| formula | space group | case | method | ΔE_sub [eV] |
|---|---|---|---|---|
| Y2Pd9Te | P4/mmm | Zr substituting for Y, 1 out of 4 | r²SCAN | 0.09 |